First-principles data

compound  system  functional  remark  result
shorted Hf0.5Zr0.5O2 FeCAP (Pca21 phase, (001) orientation) with RuAl(110) on both sides  8 cation planes thick, ordered alloy, CsCl-type RuAl strained to fit the film, abrupt single-domain model, polarization counted from cubic fluorite, polarized from bottom to top, with one O vacancy in the outermost layer at the bottom interface, one per 79 Å², neutral cell  spin-polarized r²SCAN+rVV10 on geometries relaxed without spin  not checked against measurements  E_f(vacancy) (vs. O2 at 0 K, uncorrected) 3.96 eV
a shorted capacitor of polar (Pca21) Hf0.5Zr0.5O2 (001) between Mo(110) electrodes  8 cation planes thick, ordered alloy, bcc Mo strained to fit the film, abrupt single-domain model, polarization counted from cubic fluorite, polarized from bottom to top, with one O vacancy between cation planes 6 and 7 from the bottom, on a site that is threefold in the bulk, one per 79 Å², neutral cell  r²SCAN+rVV10  not checked against measurements  E_f(vacancy) (vs. O2 at 0 K, uncorrected) 6.92 eV; defect-induced change in total Bader electron population of the bottom electrode's host atoms 0.00; Bader electron transfer from the defect to the top electrode atoms 0.03
a shorted capacitor of polar (Pca21) Hf0.5Zr0.5O2 (111) between Ru(0001) electrodes  6 cation planes thick, ordered alloy, hcp Ru strained to fit the film, abrupt single-domain model, polarization counted from cubic fluorite, polarized from bottom to top, with one O vacancy just above cation plane 4 from the bottom (by its place in the cubic fluorite), on a site that is threefold in the bulk, one per 45 Å², neutral cell  r²SCAN+rVV10  not checked against measurements; an energy is sensitive to spin  E_f(vacancy) (vs. O2 at 0 K, uncorrected) 6.64 eV
short-circuited Pt(110)/Hf0.5Zr0.5O2(001)/Pt(110) capacitor with a polar Pca2_1 film  8 cation planes thick, ordered alloy, fcc Pt strained to fit the film, abrupt single-domain model, polarization counted from cubic fluorite, polarized from bottom to top, with one O vacancy in the outermost layer at the bottom interface, one per 79 Å², neutral cell  r²SCAN+rVV10  not checked against measurements; the electrode is strained by up to 5.7%; an electrode reconstructed  E_f(vacancy) (vs. O2 at 0 K, uncorrected) 2.69 eV; defect-induced change in total Bader electron population of the bottom electrode's host atoms 0.79; Bader electron transfer from the defect to the top electrode atoms 0.03
orthorhombic (Pca2_1) Hf0.5Zr0.5O2(001) ferroelectric capacitor with Ti-terminated TiN(111) electrodes at zero bias  8 cation planes thick, ordered alloy, rock-salt TiN strained to fit the film, abrupt single-domain model, polarization counted from cubic fluorite, polarized from bottom to top, with one O vacancy between cation planes 3 and 4 from the bottom, on a site that is fourfold in the bulk, one per 79 Å², neutral cell  r²SCAN+rVV10  not checked against measurements; the film became distorted at an interface  E_f(vacancy) (vs. O2 at 0 K, uncorrected) 6.56 eV; defect-induced change in total Bader electron population of the bottom electrode's host atoms -0.01; Bader electron transfer from the defect to the top electrode atoms -0.01
shorted Hf0.5Zr0.5O2 FeCAP (Pca21 phase, (001) orientation) with IrAl(110) on both sides  8 cation planes thick, ordered alloy, CsCl-type IrAl strained to fit the film, abrupt single-domain model, polarization counted from cubic fluorite, polarized from bottom to top, with one O vacancy in the outermost layer at the bottom interface, one per 79 Å², neutral cell  PBEsol on r²SCAN+rVV10 geometries  not checked against measurements  E_f(vacancy) (vs. O2 at 0 K, uncorrected) 3.12 eV
a shorted capacitor of polar (Pca21) Hf0.5Zr0.5O2 (111) between Rh(111) electrodes  6 cation planes thick, ordered alloy, fcc Rh strained to fit the film, abrupt single-domain model, polarization counted from cubic fluorite, polarized from bottom to top, with one O vacancy just under cation plane 2 from the bottom (by its place in the cubic fluorite), on a site that is threefold in the bulk, one per 45 Å², neutral cell  r²SCAN+rVV10  not checked against measurements; the defect is spread over several sites  E_f(vacancy) (vs. O2 at 0 K, uncorrected) 4.70 eV; defect-induced change in total Bader electron population of the bottom electrode's host atoms 0.89; Bader electron transfer from the defect to the top electrode atoms 0.03
orthorhombic (Pca2_1) Hf0.5Zr0.5O2(001) ferroelectric capacitor with Ta-terminated TaN(111) electrodes at zero bias  8 cation planes thick, ordered alloy, rock-salt TaN strained to fit the film, abrupt single-domain model, polarization counted from cubic fluorite, polarized from bottom to top, with one O vacancy in the outermost layer at the bottom interface, one per 79 Å², neutral cell  LDA on r²SCAN+rVV10 geometries  not checked against measurements; an electrode reconstructed; includes a change in the film far from the defect; includes the electrode's rearranging  E_f(vacancy) (vs. O2 at 0 K, uncorrected) 5.19 eV
a shorted capacitor of polar (Pca21) Hf0.5Zr0.5O2 (001) between O-ended IrO2(100) electrodes  8 cation planes thick, ordered alloy, rutile IrO2 strained to fit the film, abrupt single-domain model, polarization counted from cubic fluorite, polarized from bottom to top, with one O vacancy in the outermost layer at the top interface, one per 79 Å², neutral cell  PBEsol on r²SCAN+rVV10 geometries  not checked against measurements; the film became distorted at an interface  E_f(vacancy) (vs. O2 at 0 K, uncorrected) 3.05 eV